First-principles data

| Formula | Space group | Theory | net spin moment [μ_B/atom] |
|---|---|---|---|
| CaGaBr | P4/nmm | r2SCAN+rVV10 | 0.00 |
| Li5CuSi2 | P-4m2 | r2SCAN | 0.00 |
| YPd2Be5 | C2/m, #12 | r2SCAN | 0.00 |
| Na2ZnBr4 | Pnma, #62 | r2SCAN+rVV10 | 0.00 |
| antiperovskite Sr3SbN | Pm-3m | r2SCAN+rVV10 | 0.00 |
| MgPdIn | Pnma, #62 | r2SCAN | 0.00 |
| CaY2PtAs3 | P6_3/mmc, #194 | r2SCAN | 0.00 |
| magnesium phosphide | Ia-3, #206 | r2SCAN | 0.00 |
| KNa(IO3)2 | R3, #146 | r2SCAN | 0.00 |
| Li7Cr2O6F3 | C2/m, #12 | r2SCAN+U | 0.00 |
| Ga2Al5Ge3Sb6 | Imm2, #44 | r2SCAN | 0.00 |
| Ti2NiN | Cmcm, #63 | r2SCAN | 0.00 |